1. β-Ga2O3 in C2/m, monoclinic, H_i-C_O associate: HSE06 hybrid DFT metastable (+4/+3) charge transition level above the VBM 1.16 eV, metastable (+4/+3) charge transition level below the CBM 3.02 eV, metastable (+3/+2) charge transition level above the VBM 2.74 eV, metastable (+3/+2) charge transition level below the CBM 1.44 eV, metastable (+2/+1) charge transition level above the VBM 1.90 eV, metastable (+2/+1) charge transition level below the CBM 2.28 eV
2. ZnAl2Se2S2 in C2, (001) surface, ending in half a plane of AlSe2 over ZnAlS2, from the bulk band edges: HSE06 hybrid DFT E_vac − E_CBM 3.8 eV